First-principles data

phosphorus in-diffusion at Mo(110), from the most stable adsorbed state of P to its most stable absorbed state at depth ≤ 2.15 Å, at 1.8 atoms/nm² / RPBE on rescaled rev-vdW-DF2 geometries (remark: not checked against measurements; the saddle leads to a state with a displaced host atom) / overall barrier (without zero-point energy): 6.32 eV
migration of atomic nitrogen out toward the stepped (10-15) face of ruthenium, N overlayer of areal density 9.9 nm⁻² (10 atoms per cell), most weakly held atom rising from its optimal site 2.15 to 4.3 Å beneath the surface to its optimal site no more than 2.15 Å beneath it, remainder left adsorbed / rev-vdW-DF2 (remark: not checked against measurements) / overall barrier (without zero-point energy): 1.07 eV / zero-point correction to the barrier: 0 eV / rate prefactor (300 °C): 6e+12 s⁻¹
outward diffusion of O at the N-terminated ε-TaN(10-11) surface, 1.2 O atoms/nm², from its most stable site up to 2.15 Å deep to that on the surface / BEEF-vdW on rescaled rev-vdW-DF2 geometries (remark: not checked against measurements; metastable, as a structure with a displaced host atom lies lower) / overall barrier (without zero-point energy): 0.05 eV
fluorinated monoclinic ZrO2(-111) surface at a F coverage of 18.0 nm⁻², ligand transfer F* + NbCl5 → Cl* + NbFCl4, which hands Cl to a top Zr atom (originally bonded to 5 F and 3 O), in-plane supercell area: 1.33 nm2 / rev-vdW-DF2//r²SCAN+rVV10 (remark: r2SCAN+rVV10 missed its lab check on barriers; a higher saddle may lie on the way; other bonds change too; the product has a lower form; the starting site has a lower form; the surface is metastable, as it has a lower form) / overall barrier (largest rise from any state to a later one, desorption included): 1.52 eV
hydroxylated monoclinic HfO2(001), with 7.6 bridging OH per nm², reaction O-H* + (O)2Zr(C5H5)(NMe2)* → (O)3Zr(C5H5)* + HNMe2 (later ligand exchange; following O-H* + ZrCp(NMe2)3 → O-Zr(C5H5)(NMe2)2* + HNMe2 and then O-H* + O-Zr(C5H5)(NMe2)2* → (O)2Zr(C5H5)(NMe2)* + HNMe2; the grafted Zr is bonded to three O of the surface), 1.06 nm² cell / r²SCAN+rVV10 (remark: this method missed its lab check on barriers; a higher saddle may lie on the way; the path ends above the lowest product, and the step's own rise may be far lower) / overall barrier (largest rise from any state to a later one, desorption included): 1.90 eV
Si(100)-(2×1), with one H on each dimer atom, reaction Si-H* + Ni(iPr-amd)2 → Si-Ni(iPr-amd)* + HiPr-amd (ligand exchange on a hydrogen-ended surface; iPr-amd = N,N'-diisopropylacetamidinato), 1.18 nm² cell / r²SCAN+rVV10 (remark: not checked against measurements; a lower path may exist; a spin crossing wasn't calculated) / overall barrier (largest rise from any state to a later one, desorption included): 0.88 eV
α-cristobalite SiO2(101) slab with 4.9 single Si–OH groups per square nanometer of surface, reaction O-GeI3* + H → O-GeI2* + HI (ligand's removal by a hydrogen atom; following O-H* + GeI4 → O-GeI3* + HI; the grafted Ge is bonded to one O of the surface), computational cell spanning 1.63 nm^2 / HSE06-D3(BJ)//r²SCAN+rVV10 with a ωB97M-V cluster correction (remark: not checked against measurements; no saddle was found) / overall barrier (largest rise from any state to a later one, desorption included): 0.41 eV
α-Al2O3(0001) slab with a fluorinated surface holding 10.2 F per nm², ligand transfer F* + B(CH3)3 → CH3* + BF(CH3)2, which hands CH3 to a top Al atom (originally bonded to 2 O and 2 F), in-plane supercell area: 1.37 nm2 / ωB97M-V//r²SCAN+rVV10 (remark: r2SCAN+rVV10 missed its lab check on barriers; a more strongly bound state lies off this path; the starting site has a lower form) / overall barrier (largest rise from any state to a later one, desorption included): 0.44 eV
F diffusion toward the bulk at the Si-terminated PtSi(011) surface, in the b < a < c setting, the least strongly adsorbed atom of 10.1 F atoms/nm² (8 atoms/cell), the others still on the surface, from the most stable adsorbed site to the most stable site in the top 2.37 Å / r²SCAN+rVV10 on rescaled rev-vdW-DF2 geometries (remark: not checked against measurements; the layer reconstructs the surface, and other reconstructions may be lower; metastable, as a structure with a displaced host atom lies lower; the saddle leads to a state with a displaced host atom; the saddle leads to a state with another adatom moved) / overall barrier (without zero-point energy): 3.28 eV
GaF3(01-12) at its fivefold site, ligand transfer F* + Al(C2H5)3 → C2H5* + AlF(C2H5)2, which hands C2H5 to a top Ga atom (originally bonded to 5 F), in-plane supercell area: 2.01 nm2 / rev-vdW-DF2//r²SCAN+rVV10 (remark: r2SCAN+rVV10 missed its lab check on barriers; a lower path may exist; a more strongly bound state lies off this path) / overall barrier (largest rise from any state to a later one, desorption included): 1.76 eV
TiN(111), with a full layer of NH in the places of the next N, reaction N-H* + Ti(OiPr)4 → N-Ti(OiPr)3* + iPrOH (first ligand exchange), 0.93 nm² cell / r²SCAN+rVV10 (remark: this method missed its lab check on barriers; a higher saddle may lie on the way; the path ends above the lowest product, and the step's own rise may be far lower) / overall barrier (largest rise from any state to a later one, desorption included): 0.98 eV
migration of atomic oxygen out toward the stepped (211) face of iridium, oxygen overlayer of 15.1 atoms/nm² (11 per cell), most loosely bound atom migrating from its most stable interstitial site in the top 2.15 Å to its most stable adsorption site, others left adsorbed / BEEF-vdW on rescaled rev-vdW-DF2 geometries (remark: not checked against measurements) / overall barrier (without zero-point energy): 2.32 eV
bare GaAs(110) slab, etch step (*As)2(*AsH)GaCl → the surface without it + GaCl(g) (GaCl leaving; once the site has reacted with 1 HCl), lateral cell size: 1.35 nm² / rev-vdW-DF2//r²SCAN+rVV10 (remark: not checked against measurements; a spin crossing wasn't calculated; it's only for a move to another site; the saddle may be that of another motion) / overall barrier (largest rise from any state to a later one, desorption included): 2.27 eV
a-InGaZnO4 with 6.9 OH/nm², reaction O-H* + Ta(NMe2)5 → O-Ta(NMe2)4* + HNMe2 (first ligand exchange), 1.16 nm² simulation cell / HSE06-D3(BJ)//r²SCAN+rVV10 (remark: r2SCAN+rVV10 missed its lab check on barriers; a barrierless path may exist; one patch of a glass that a learned potential made; other bonds change too; the saddle may be that of another motion) / overall barrier (largest rise from any state to a later one, desorption included): 0.50 eV
C out-diffusion at the Al-terminated θ-CuAl2(001) surface, C areal density 1.4 nm⁻², from the energetically preferred site 2.15–5 Å below the surface to that in the top 2.15 Å / RPBE on rescaled rev-vdW-DF2 geometries (remark: not checked against measurements) / overall barrier (without zero-point energy): 0.53 eV
(0001) LaF3, ligand transfer F* + AlCl(CH3)2 → CH3* + AlFCl(CH3), which hands CH3 to a top La atom (originally bonded to 9 F; already with 2 CH3 in place of as many F), in-plane supercell area: 1.33 nm2 / r²SCAN+rVV10 (remark: this method missed its lab check on barriers; a higher saddle may lie on the way; the ligand ends on another atom) / overall barrier (largest rise from any state to a later one, desorption included): 2.90 eV
outward diffusion of F at the Si/Ti-terminated Ti5Si3(0001) surface, 2.1 F atoms/nm², from its most stable site 2.15 to 4.3 Å deep to that up to 2.15 Å deep / RPBE on rescaled rev-vdW-DF2 geometries (remark: not checked against measurements) / overall barrier (without zero-point energy): 1.75 eV
N diffusion toward the bulk at the Si-terminated ZrSi2(021) surface, axes c < a < b, the most weakly bound atom of an adsorbed layer of 4.9 N atoms/nm² (3 per cell), with the others left on the surface, from its most stable site up to 2.58 Å deep to that 2.58 to 5.16 Å deep / RPBE on rescaled rev-vdW-DF2 geometries (remark: not checked against measurements; a lower route may have been missed) / overall barrier (without zero-point energy): 2.34 eV
hydroxylated wurtzite ZnO (10-10) with terminal OH, bridging OH and H2O densities of 3.0, 3.0 and 3.0 nm⁻² respectively, reaction O-H* + Ta(NMe2)5 → O-Ta(NMe2)4* + HNMe2 (first ligand exchange), 1.34 nm² simulation cell / rev-vdW-DF2//r²SCAN+rVV10 (remark: r2SCAN+rVV10 missed its lab check on barriers; a barrierless path may exist; the path ends above the lowest product, and the step's own rise may be far lower) / overall barrier (largest rise from any state to a later one, desorption included): 0.75 eV
β-ZrF4 (-111) facet, ligand transfer F* + AlCl(CH3)2 → CH3* + AlFCl(CH3), which hands CH3 to a top Zr atom (originally bonded to 6 F), in-plane supercell area: 1.80 nm2 / ωB97M-V//r²SCAN+rVV10 (remark: r2SCAN+rVV10 missed its lab check on barriers; a higher saddle may lie on the way; a lower path may exist; a more strongly bound state lies off this path; the barrier may be largely the molecule's release from another site) / overall barrier (largest rise from any state to a later one, desorption included): 1.73 eV
inward N diffusion step at the CoSi(100) surface terminated by Co and Si, weakest-bound of 4 N adatoms per supercell (5.1 atoms/nm²), from its preferred subsurface site in the top 2.15 Å to its preferred site 2.15 to 4.3 Å below the surface, others still adsorbed / BEEF-vdW on rescaled rev-vdW-DF2 geometries (remark: not checked against measurements; magnetic, but relaxed without spin; the saddle leads to a state with another adatom moved) / overall barrier (without zero-point energy): 2.48 eV
boron in-diffusion at Nb(110), from the most stable adsorbed state of B to its most stable absorbed state at depth ≤ 2.15 Å, at 1.6 atoms/nm² / RPBE on rescaled rev-vdW-DF2 geometries (remark: not checked against measurements) / overall barrier (without zero-point energy): 0.68 eV
diffusion of subsurface O toward the Al-terminated NiAl(100) surface, O areal density 1.5 nm⁻², from the energetically preferred site 2.15–4.3 Å below the surface to that in the top 2.15 Å / RPBE on rescaled rev-vdW-DF2 geometries (remark: not checked against measurements) / overall barrier (without zero-point energy): 0.08 eV
outward diffusion of C at the Sc-terminated ScSi(010) surface, axes c < a < b, 1.7 C atoms/nm², from its most stable site up to 2.15 Å deep to that on the surface / rev-vdW-DF2 (remark: not checked against measurements; a host atom moved far off its site; run without spin, though it may be magnetic) / overall barrier (without zero-point energy): 1.33 eV / zero-point correction to the barrier: 0.01 eV / rate prefactor (300 °C): 3.8e+12 s⁻¹
(0001) face of beta-Si3N4 carrying 6.0 NH2 and 6.0 NH groups per square nanometer, etch step (*N)2(*NH)Si(CH3) + HF(g) + H2O(g) → (*N)2SiF(CH3)···*NH2 + H2O(g) (HF adding across the Si-N back bond (to *NH), with H2O as the proton's relay), lateral cell size: 1.50 nm² / r²SCAN+rVV10 (remark: this method missed its lab check on barriers; a better way to the gas may need less; a proton is already shared or passed in the adsorbed state) / overall barrier (largest rise from any state to a later one, desorption included): 2.00 eV
bulkward diffusion of H at Ni(111) (ferromagnetic), weakest-bound of 7 H adatoms per supercell (14.7 atoms/nm²), from its preferred subsurface site in the top 2.15 Å to its preferred site 2.15 to 4.3 Å below the surface, others still adsorbed / RPBE on rescaled rev-vdW-DF2 geometries (remark: not checked against measurements) / overall barrier (without zero-point energy): 0.51 eV
outward diffusion of N at the Si/Ti-terminated TiSi(210) surface, axes b < c < a, the most weakly bound atom of an adsorbed layer of 10.3 N atoms/nm² (10 per cell), with the others left on the surface, from its most stable site up to 2.15 Å deep to that on the surface / rev-vdW-DF2 (remark: not checked against measurements; the layer reconstructs the surface, and other reconstructions may be lower) / overall barrier (without zero-point energy): 1.74 eV / zero-point correction to the barrier: -0.02 eV / rate prefactor (300 °C): 7.1e+12 s⁻¹
hydroxylated bixbyite Y2O3(111), with 3.1 bridging OH per nm², etch step *Y + *OH + HF(g) + H2O(g) → *Y-F + H2O(g) + H2O(g) (HF turning OH into H2O, with H2O as the proton's relay), 1.94 nm² cell / rev-vdW-DF2//r²SCAN+rVV10 (remark: not checked against measurements; a higher saddle may lie on the way; a lower path may exist) / overall barrier (largest rise from any state to a later one, desorption included): 1.67 eV
RuAl(110) with a terrace F coverage of 1.0 nm⁻², etch step *RuF + *F → RuF2(g) (the Ru is an adatom, and takes F from the terrace), in-plane supercell area: 1.00 nm2 / r²SCAN+rVV10 (remark: not checked against measurements; r2SCAN+rVV10's magnetism here may be an artefact; the open-shell product is less sure) / overall barrier (largest rise from any state to a later one, desorption included): 4.54 eV
P diffusion toward the bulk at the Al-terminated Al3Ti(110) surface, from the most stable adsorbed state of P to its most stable absorbed state at depth ≤ 2.15 Å, at 1.4 atoms/nm² / rev-vdW-DF2 (remark: not checked against measurements; the saddle leads to a state with a displaced host atom) / overall barrier (without zero-point energy): 1.87 eV / zero-point correction to the barrier: -0.01 eV / rate prefactor (300 °C): 3.6e+12 s⁻¹
clean (110) surface of IrO2, etch step *Ir + *OH + HBr(g) → *Ir-Br + H2O(g) (HBr turning OH into H2O; once the site has reacted with 1 HBr), in-plane supercell area: 1.20 nm2 / RPBE//r²SCAN+rVV10 (remark: not checked against measurements; a better way to the gas may need less; no saddle was found) / overall barrier (largest rise from any state to a later one, desorption included): 1.49 eV
outward N diffusion at the C49-TiSi2(021) surface with Si termination, axes a < c < b, the most weakly bound atom of an adsorbed layer of 4.9 N atoms/nm² (4 per cell), with the others left on the surface, from its most stable site up to 2.37 Å deep to that on the surface / RPBE on rescaled rev-vdW-DF2 geometries (remark: not checked against measurements; the real surface would probably be partly covered by its own adatoms) / overall barrier (without zero-point energy): 0.64 eV